Simulation summary

With rev-vdW-DF2//r2SCAN+rVV10, we obtain for the etch reaction Cu(s) + HBr(g) + PMe3(g) → CuBr(PMe3)(g) + 0.5 H2(g) of bulk Cu (Fm-3m) (remark: only r2SCAN+rVV10 has a lab check's verdict) an overall reaction energy per atom removed of -0.46 eV.
With rev-vdW-DF2, we obtain for the reaction H2* → 2 H* on Si-terminated MnP-type RhSi(011) (axes b < a < c) (remark: not checked against measurements) a ΔE_rxn (species adsorbed separately) of -0.52 eV.